First-principles data

Q: What does HSE06 give for the tellurium-antimony pair (TeSi–SbSi) in elemental silicon-I (charge 0, spin 1/2, about C3v symmetry, nucleus: Sb with 3 Si at 2.54 Å and 1 Te at 3.25 Å, part of the defect, 4.05 Å from the atom with the most spin) (remark: the cell is far too small for this state; rough, as it's sensitive to the k-mesh; the isotropic part lacks core polarization)?
A: The A(¹²¹Sb) principal value (smallest in magnitude) is -10.9 MHz, the principal component of the ¹²¹Sb hyperfine A tensor with the middle absolute value is -16.4 MHz and the ¹²¹Sb A-tensor eigenvalue with the largest absolute value is -16.4 MHz.

Q: What does RPBE on r2SCAN geometries give for germanium diffusion by exchange with a vacancy in hafnium(III) nitride (HfN) [Fm-3m, cubic] (substitutional on the N site, paired with V_N) (remark: the same calculation in r2SCAN missed its lab check)?
A: The Q at fixed vacancy concentration is 3.23 eV.

Q: What does PBEsol ΔSCF on r2SCAN geometries give for ruthenium on the gallium site (RuGa) in zinc-blende gallium monophosphide [F-43m, cubic] (charge +1, atom: P with 1 Ru at 2.27 Å and 3 Ga at 2.41 Å, 2.3 Å from the defect) (remark: such values missed their lab check, which had only other elements; one k-point can split like atoms by about 0.3 eV)?
A: The P 2p BE shift vs. pristine crystal is 0.48 eV.

Q: What does DD-PBE0 on HSE06 geometries give for the indium-iron pair (InGa–FeGa) in beta-gallium sesquioxide (charge +1, spin 2, on the Ga site with 6 O at a mean 2.00 Å and the Ga site with 6 O at a mean 2.00 Å, about C1 symmetry, nucleus: O with 2 Ga at 1.84 Å and 1 Fe at 1.97 Å, 1.97 Å from the atom with the most spin) (remark: the ground state is unsure)?
A: The Fermi contact hyperfine coupling a_iso of ¹⁷O is -24.3 MHz, the anisotropic ¹⁷O hyperfine coupling constant b (A∥ = a + 2b) is -3.11 MHz, the nuclear quadrupole coupling constant of ¹⁷O is 6.02 MHz and the net unpaired spin inside the atomic Voronoi polyhedron is 0.139 electrons.

Task: estimate the r2SCAN+rVV10 result for the ligand transfer F* + SiCl4 → Cl* + SiFCl3, which hands Cl to a top Zr atom (originally bonded to 6 F; already with 1 Cl in place of as many F) on β-ZrF4 (100) facet (1.54 nm^2 surface supercell).
Answer: Bader atomic charge of the reacting zirconium atom in the transition-state structure 2.76 e, Bader atomic charge of the reacting fluorine atom in the transition-state structure -0.83 e, Bader atomic charge of the reacting silicon atom in the transition-state structure 3.02 e and Bader atomic charge of the reacting chlorine atom in the transition-state structure -0.69 e

Q: What does r2SCAN ΔSCF on r2SCAN+rVV10 geometries give for an F atom (bonded to 2 W of the surface) of reacted ClF3 (split into Cl (on W) and 3 × F (on W)) on uncovered (110) face of tungsten (0.88 nm⁻² coverage) (remark: not checked against measurements; other products may be lower)?
A: The ΔEB(F 1s) + Φ(adsorbate-free surface), relative to the average over 3 F bonded to Cl in gaseous ClF3 is -3.78 eV, the initial-state part of the F 1s shift (relative to F bonded to Cl in gaseous ClF3, a mean over 3 such atoms, after adding the adsorbate-free surface's work function) is -0.64 eV and the final-state (screening) part of the F 1s shift (relative to F bonded to Cl in gaseous ClF3, a mean over 3 such atoms, after adding the adsorbate-free surface's work function) is -3.14 eV.

Q: What does r²SCAN give for an In atom (bonded to 6 O; 2.44 Å from the defect) at interstitial H (charge -1; as a hydroxyl; nearest metals In at 2.4 Å, In at 2.5 Å, In at 2.6 Å, Zn at 2.6 Å and In at 2.9 Å) in amorphous In-Zn mixed oxide with a molar In-to-Zn ratio of 2:1 (remark: such values missed their lab check, which had only other elements; a learned potential made the glass; the structure isn't a minimum in HSE06; it may ionize in a larger cell; metals trap two of the electrons, and in HSE06 such forms are almost never as stable as charge +1; includes a lasting rearrangement of the glass)?
A: The C_Q (e²qQ/h) of ¹¹⁵In is -88 MHz and the electric field gradient asymmetry parameter is 0.79.

Q: What does RPBE give for a 5-atom Mn cluster on Rh(111) (unreacted with the surface) (remark: the same calculation in r2SCAN+rVV10 missed its lab check)?
A: The energy difference between heaped or upright and flat-lying structures (former minus latter) is 1.29 eV.